- Co$_{6}$MoSi$_{6}$ (cobalt molybdenum silicide) in P6/mmm, hexagonal: PET-OMat-S (machine-learned potential) shear modulus (Hill average) 135.5 GPa, Young's modulus (Hill average) 335.6 GPa, elastic constant C11 361.6 GPa, elastic constant C12 99.58 GPa, elastic constant C13 134.4 GPa, elastic constant C33 495.6 GPa
- TaZr$_{3}$Si$_{4}$ (tantalum zirconium silicide) in Pm, monoclinic: MACE-MPA-0 (machine-learned potential) shear modulus (Hill average) 105.4 GPa, Young's modulus (Hill average) 259.6 GPa, highest zone-centre vibration of the computed cell 381.0 cm⁻¹, Poisson's ratio (Hill average) 0.231, longitudinal speed of sound in a polycrystal 6.598 km/s, transverse speed of sound in a polycrystal 3.901 km/s